crystal & system & theory & remark & result \\
\hline
non-crystalline SiO2 with 4.1 surface OH groups per square nanometer & reaction O-H* + Mo(MeCp)(CO)2(NO) → O-Mo(CO)2(NO)* + MeCpH (Mo(MeCp)(CO)2(NO) = dicarbonyl(methylcyclopentadienyl)(nitrosyl)molybdenum) at a full inhibitor layer of bis(dimethylamino)dimethylsilane (bound by SiMe2(NMe2)2 + H* → SiC4H12N* + C2H7N; 2.1 per nm²), slab cell with a surface area of 1.45 nm² & optB88-vdW//r2SCAN+rVV10 & not checked against measurements; one patch of a glass that a learned potential made; the slab has a lower form & ΔE_rxn (separated reactants → adsorbed products) -0.21 eV; overall reaction energy, separated reactants to separated products 0.52 eV \\
amorphous HfO2 with 6.7 OH per nm² & reaction O-[C3H9Si]* + ZnEt2 → O-ZnEt* + [C3H9Si]Et (ZnEt2 = diethylzinc) at a full inhibitor layer of (dimethylamino)trimethylsilane (bound by SiMe3(NMe2) + H* → SiC3H9* + C2H7N; 2.5 per nm²), 1.19 nm² cell, gas at 10 Pa & transition-state theory on optB88-vdW//r2SCAN+rVV10 & not checked against measurements; one patch of a glass that a learned potential made; with estimated vibrations & log10 of the net turnover frequency in s⁻¹ at 150 °C, neglecting competing reactions -21.3; log10 of the net turnover frequency in s⁻¹ at 250 °C, neglecting competing reactions -17.6; log10 of the net turnover frequency in s⁻¹ at 350 °C, neglecting competing reactions -15.1 \\
amorphous MoO3 with 4.1 OH per nm² (a model of molybdenum's native oxide), carrying the product of Ru(chd)(CO)3 → Ru(chd)(CO)2* + CO & reaction Ru(chd)(CO)2* + H2 → Ru(chd)(CO)(H2)* + CO, slab cell with a surface area of 1.46 nm² & r2SCAN+rVV10 & not checked against measurements; an approximate top, which may be no true saddle; one patch of a glass that a learned potential made; the precursor's own reaction is doubtful & transition-state energy relative to the adsorbed state 1.34 eV; energy of the transition state with respect to the separated reactants 1.27 eV \\
clean W(110) & tetrakis(dimethylamido)hafnium adsorbed on a full inhibitor layer of 1-octanethiol (bound by OctSH → C8H17S* + ½ H2; 6.1 per nm²), less one molecule per cell,, slab cell with a surface area of 1.48 nm² & r2SCAN+rVV10 & - & d_min(Hf_molecule–H_inhibitor) 3.36 Å; z-position of the precursor Hf relative to the top heavy atom of the undisturbed layer 3.5 Å; net QTAIM (Bader) charge of the adsorbed species 0.01 e \\
amorphous TiO2 with 4.1 OH per nm², carrying the product of O-H* + Ru(chd)(CO)3 → O-Ru(CO)3(chd·H)* & reaction Ru(CO)3(chd·H)* + H2 → RuH(CO)3(chd·H)* + H* (with that H on an atom that held the fragment), 1.46 nm² cell, gas at 10 Pa & transition-state theory on rev-vdW-DF2//r2SCAN+rVV10 & not checked against measurements; one patch of a glass that a learned potential made; the product can fall back, so it assumes a further step that takes 1 s; the saddle may be that of another motion; with estimated vibrations & log10 of the net turnover frequency in s⁻¹ at 150 °C, neglecting competing reactions -14.6; log10 of the net turnover frequency in s⁻¹ at 250 °C, neglecting competing reactions -13.9; log10 of the net turnover frequency in s⁻¹ at 350 °C, neglecting competing reactions -13.4; log10 of the net turnover frequency in s⁻¹ at 450 °C, neglecting competing reactions -13.1 \\
wz-CoO(0001) with 5.7 bridging OH nm⁻², as a model of the native oxide on cobalt & reaction O-H* + Hf(NMe2)4 → O-Hf(NMe2)3* + HNMe2 (Hf(NMe2)4 = tetrakis(dimethylamido)hafnium) at a full inhibitor layer of bis(dimethylamino)dimethylsilane (bound by SiMe2(NMe2)2 + H* → SiC4H12N* + C2H7N; 2.8 per nm²), supercell area 1.40 nm², p_gas = 10 Pa & transition-state theory on r2SCAN+rVV10 & not checked against measurements; from a constrained structure, not a true saddle; the final products' energy is unknown; with estimated vibrations & log10 of the net turnover frequency in s⁻¹ at 150 °C, neglecting competing reactions -63.8; log10 of the net turnover frequency in s⁻¹ at 250 °C, neglecting competing reactions -52.7; log10 of the net turnover frequency in s⁻¹ at 350 °C, neglecting competing reactions -45.1 \\
clean Mo(110) & reaction MoF6 → MoF4* + F* + F* at a full inhibitor layer of (dimethylamino)trimethylsilane (bound by SiMe3(NMe2) → SiC5H14N* + ½ H2; 2.0 per nm²), less one molecule per cell,, slab cell with a surface area of 1.54 nm² & r2SCAN+rVV10 & not checked against measurements; from a constrained structure, not a true saddle & energy of the transition state with respect to the separated reactants -4.89 eV \\
clean Ru(0001) & reaction CCTBA → Co2(CO)5(C6H10)* + CO* (CCTBA = dicobalt hexacarbonyl tert-butylacetylene) at a full inhibitor layer of aniline (bound by aniline → C6H6N* + ½ H2; 1.9 per nm²), slab cell with a surface area of 1.57 nm² & r2SCAN+rVV10 & not checked against measurements; from a constrained structure, not a true saddle; the top may be a constrained point on the way into the layer & energy of the transition state with respect to the separated reactants -1.10 eV; shift of the transition-state energy by the inhibitor, inhibited less uninhibited surface, each at its best site 5.78 eV \\
clean Cu(111) & reaction Al(iBu)3 → Al(iBu)2* + iBu* (Al(iBu)3 = triisobutylaluminium), slab cell with a surface area of 1.48 nm² & rev-vdW-DF2//r2SCAN+rVV10 & not checked against measurements & ΔE_rxn (separated reactants → adsorbed products) -1.35 eV \\
bare TiN(100) & reaction Ru(EtCp)2 → C14H17Ru* + H* (by C-H scission, on the surface's metal atoms; Ru(EtCp)2 = bis(ethylcyclopentadienyl)ruthenium) at a full inhibitor layer of pentanenitrile (bound by BuCN → C5H8N* + ½ H2; 2.8 per nm²), less one molecule per cell,, 1.78 nm² cell, gas at 10 Pa & transition-state theory on optB88-vdW//r2SCAN+rVV10 & not checked against measurements; its electronic state is in doubt; no saddle was found; the products lie above the transition state; with estimated vibrations & log10 of the fraction of impinging molecules that react at 250 °C -4.1 \\
bare TiC(100) & reaction Ru(dmbd)(CO)3 → Ru(dmbd)(CO)2* + CO* (Ru(dmbd)(CO)3 = tricarbonyl(2,3-dimethylbutadiene)ruthenium), 1.21 nm² cell, gas at 10 Pa & transition-state theory on rev-vdW-DF2//r2SCAN+rVV10 & this method missed its lab check on sticking probabilities & activation energy for reaction out of the adsorbed state from the Arrhenius equation at 250 °C 0.99 eV; log10 k_fwd (k_fwd in s⁻¹, adsorbed reactant) at 250 °C 4.7; log10 of the reverse rate constant in s⁻¹ at 250 °C 1.8; base-10 logarithm of the per-site forward rate in s⁻¹ at 250 °C, assuming no reverse reaction 3.7 \\
AlN(0001), with NH2 on three in four of the top Al atoms and NH3 on the rest, carrying the product of N-H* + Ru(dmpd)2 → N-Ru(dmpd)* + Hdmpd & H2 adsorbed, supercell area 1.00 nm², p_gas = 10 Pa & transition-state theory on optB88-vdW//r2SCAN+rVV10 & not checked against measurements; the polar slab has an unscreened field; the precursor's own reaction is doubtful; the reference surface relaxed to a lower form & base-10 logarithm of the equilibrium fractional coverage of the intact adsorbate at 250 °C, without reactions -6.4 \\